MgCd2ZnGe4N8 (P1), (010) surface, against: water by band alignment (HSE06, as a correction to r2SCAN+rVV10) (remark: about 0.5 eV more on a face of like energy) → OER driving force of photogenerated holes at pH 7 from HSE06 1.04 eV
(013) Tl₃InZr₂O₁₀ surface (P2₁/m), against: water by band alignment (HSE06, as a correction to r2SCAN) (remark: about 0.4 eV less on a face of like energy) → OER driving force of photogenerated holes at pH 7 from HSE06 2.49 eV